DFT results

Calculations on the tetragonal AgCuSn (001) surface (I4/mmm) (12.6-Å-thick slab) with PET-MAD-S 1.6 (machine-learned potential) yield a surface energy of 0.55 J/m2.

Calculations on the orthorhombic CaAg (001) surface (Cmcm) (11.7-Å-thick slab) with WC (remark: doubtful: it includes the strain energy of another functional's geometry) yield a surface energy of 0.80 J/m2.

Calculations on the wurtzite CuCl (10-10) surface (P63mc) (13.2-Å-thick slab) with LDA+U (remark: doubtful: it includes the strain energy of another functional's geometry) yield a surface energy of 0.38 J/m2.

Calculations on the (010) surface of TiMo (Cmmm) (6.9 Å film) with PET-OMat-S (machine-learned potential) yield a surface energy of 1.99 J/m2.